{"formula": "the gas-phase dissociation InF3 → InF2 + F", "xc": "B2GP-PLYP-D3(BJ)//ωB97X-D3(BJ)", "remark": "not checked against measurements", "bond dissociation energy at 0 K [eV]": 4.30}
{"formula": "VBr3 → VBr2 + Br (gas phase)", "xc": "PBE0-D3(BJ)//ωB97X-D3(BJ)", "remark": "not checked against measurements", "bond dissociation energy at 0 K [eV]": 2.86}
{"formula": "gas-phase dissociation c-C4H3F5 → C4H2F5 (SMILES FC1[CH]C(F)(F)C1(F)F) + H", "case": "parent molecule: 1,1,2,2,3-pentafluorocyclobutane", "xc": "ωB97M-V//ωB97X-D3(BJ)", "remark": "not checked against measurements", "bond dissociation energy at 0 K [eV]": 4.39}
{"formula": "gas-phase dissociation Zr(NEt2) → Zr + NEt2", "xc": "PBE0-D3(BJ)//ωB97X-D3(BJ)", "remark": "not checked against measurements; a ground state's spin is unsure; an atom's spin-orbit lowering may be too small", "bond dissociation energy at 0 K [eV]": 3.46}
{"formula": "RhO3 → RhO2 + O (gas phase)", "xc": "CCSD(T)//ωB97X-D3(BJ)", "remark": "not checked against measurements", "bond dissociation energy at 0 K [eV]": 2.76}
{"formula": "PbCl2 → PbCl + Cl (gas phase)", "xc": "r2SCAN-D4//ωB97X-D3(BJ)", "remark": "not checked against measurements", "bond dissociation energy at 0 K [eV]": 3.45}
{"formula": "gas-phase dissociation GeMe3I → GeMe2I + CH3", "xc": "r2SCAN-D4//ωB97X-D3(BJ)", "remark": "not checked against measurements", "bond dissociation energy at 0 K [eV]": 3.05}
{"formula": "gas-phase dissociation ZrCl3(OiPr) → ZrCl3 + OiPr", "xc": "ωB97M-V//ωB97X-D3(BJ)", "remark": "not checked against measurements", "bond dissociation energy at 0 K [eV]": 5.06}
{"formula": "cleavage of the Rh(N2)–CO bond in gas-phase Rh(CO)(N2)", "xc": "B2GP-PLYP-D3(BJ)//ωB97X-D3(BJ)", "remark": "not checked against measurements", "bond dissociation energy at 0 K [eV]": 2.26}
{"formula": "the gas-phase dissociation GaMe(NMe2)2 → GaMe(NMe2) + NMe2", "xc": "PBE0-D3(BJ)//ωB97X-D3(BJ)", "remark": "not checked against measurements", "bond dissociation energy at 0 K [eV]": 3.04}
{"formula": "gas-phase dissociation Si(nBu)F3 → Si(nBu)F2 + F", "xc": "ωB97M-V//ωB97X-D3(BJ)", "remark": "not checked against measurements", "bond dissociation energy at 0 K [eV]": 7.07}
{"formula": "gas-phase dissociation GeCl2(OtBu) → GeCl(OtBu) + Cl", "xc": "PBE0-D3(BJ)//ωB97X-D3(BJ)", "remark": "not checked against measurements", "bond dissociation energy at 0 K [eV]": 2.00}
{"formula": "the gas-phase dissociation [AlH3]2 → AlH3 + AlH3", "xc": "PBE0-D3(BJ)//ωB97X-D3(BJ)", "remark": "not checked against measurements", "bond dissociation energy at 0 K [eV]": 1.54}
{"formula": "gas-phase dissociation AlMe(PH3) → AlMe + PH3", "xc": "CCSD(T)//ωB97X-D3(BJ)", "remark": "not checked against measurements", "bond dissociation energy at 0 K [eV]": 0.09}
{"formula": "Si(O)H(OH) → SiO(OH) + H (gas phase)", "xc": "PBE0-D3(BJ)//ωB97X-D3(BJ)", "remark": "not checked against measurements", "bond dissociation energy at 0 K [eV]": 3.57}
{"formula": "cleavage of the Al(CF3)2–CF3 bond in gas-phase Al(CF3)3", "xc": "ωB97M-V//ωB97X-D3(BJ)", "remark": "not checked against measurements", "bond dissociation energy at 0 K [eV]": 3.30}
{"formula": "Zr(SiCl3)Cl3 → Zr(SiCl3)Cl2 + Cl (gas phase)", "xc": "r2SCAN-D4//ωB97X-D3(BJ)", "remark": "not checked against measurements", "bond dissociation energy at 0 K [eV]": 4.62}
{"formula": "the gas-phase dissociation MgHCl → MgCl + H", "xc": "ωB97M-V//ωB97X-D3(BJ)", "remark": "not checked against measurements", "bond dissociation energy at 0 K [eV]": 3.04}
{"formula": "gas-phase dissociation CF3CH=CF2 → CF2=CH + CF3", "case": "parent molecule: 1,1,3,3,3-pentafluoropropene", "xc": "r2SCAN-D4//ωB97X-D3(BJ)", "remark": "not checked against measurements", "bond dissociation energy at 0 K [eV]": 4.43}
{"formula": "TiOF2 → TiOF + F (gas phase)", "xc": "ωB97M-V//ωB97X-D3(BJ)", "remark": "not checked against measurements; unsure, as CCSD(T) disagrees", "bond dissociation energy at 0 K [eV]": 6.19}
{"formula": "gas-phase dissociation TaCl4(NHMe) → TaCl4 + NHMe", "xc": "r2SCAN-D4//ωB97X-D3(BJ)", "remark": "not checked against measurements", "bond dissociation energy at 0 K [eV]": 3.36}
{"formula": "gas-phase dissociation SiF4(PMe3) → SiF4 + PMe3", "xc": "B2GP-PLYP-D3(BJ)//ωB97X-D3(BJ)", "remark": "not checked against measurements", "bond dissociation energy at 0 K [eV]": 0.18}
{"formula": "GeCl2I → GeClI + Cl (gas phase)", "xc": "B2GP-PLYP-D3(BJ)//ωB97X-D3(BJ)", "remark": "not checked against measurements", "bond dissociation energy at 0 K [eV]": 2.07}
{"formula": "gas-phase dissociation RhCp(PF3) → Rh(PF3) + Cp", "xc": "r2SCAN-D4//ωB97X-D3(BJ)", "remark": "not checked against measurements; a ground state's spin is unsure", "bond dissociation energy at 0 K [eV]": 2.96}
{"formula": "the gas-phase dissociation AsOBr2 → AsBr2 + O", "xc": "r2SCAN-D4//ωB97X-D3(BJ)", "remark": "not checked against measurements", "bond dissociation energy at 0 K [eV]": 3.56}
{"formula": "cleavage of the Ni(CO)2(OH2)–CO bond in gas-phase Ni(CO)3(OH2)", "xc": "r2SCAN-D4//ωB97X-D3(BJ)", "remark": "not checked against measurements", "bond dissociation energy at 0 K [eV]": 1.38}
{"formula": "B2Br4 → BBr2BBr + Br (gas phase)", "case": "parent molecule: diboron tetrabromide", "xc": "PBE0-D3(BJ)//ωB97X-D3(BJ)", "remark": "not checked against measurements", "bond dissociation energy at 0 K [eV]": 3.85}
{"formula": "gas-phase dissociation Te(iPr)Cl → TeCl + iPr", "xc": "CCSD(T)//ωB97X-D3(BJ)", "remark": "not checked against measurements", "bond dissociation energy at 0 K [eV]": 2.14}
{"formula": "cleavage of the P(NCO)2–NCO bond in gas-phase P(NCO)3", "xc": "B2GP-PLYP-D3(BJ)//ωB97X-D3(BJ)", "remark": "not checked against measurements", "bond dissociation energy at 0 K [eV]": 3.71}
{"formula": "gas-phase dissociation Zr(OMe)3 → Zr(OMe)2 + OCH3", "xc": "PBE0-D3(BJ)//ωB97X-D3(BJ)", "remark": "not checked against measurements; a ground state's spin is unsure", "bond dissociation energy at 0 K [eV]": 5.03}
{"formula": "gas-phase dissociation HfCp(OMe)3 → Hf(OMe)3 + Cp", "xc": "PBE0-D3(BJ)//ωB97X-D3(BJ)", "remark": "not checked against measurements", "bond dissociation energy at 0 K [eV]": 4.05}
{"formula": "gas-phase dissociation AcOtBu → OtBu + CH3CO", "case": "parent molecule: tert-butyl acetate", "xc": "B2GP-PLYP-D3(BJ)//ωB97X-D3(BJ)", "remark": "not checked against measurements", "bond dissociation energy at 0 K [eV]": 4.17}